DFT results

hexagonal iron palladium [P6_3/mmc, No. 194] by SevenNet-l3i5 (machine-learned potential) => atomic volume 14.1 Å³ per atom
trigonal Mg2Cd4Se3Te3 [P3m1, No. 156] by r²SCAN => calculated bandgap energy 0.97 eV
γ-germanium(IV) nitride [Fd-3m, No. 227], biaxially strained by +0.75% in the (001) plane by PBEsol => E_strained − E_unstrained 1.405 meV per atom, half-trace of the in-plane stress tensor (compression negative) 2.911 GPa
orthorhombic RuZr2NbN4 [Cmmm, No. 65] by PBEsol => formation enthalpy -1.09 eV atom⁻¹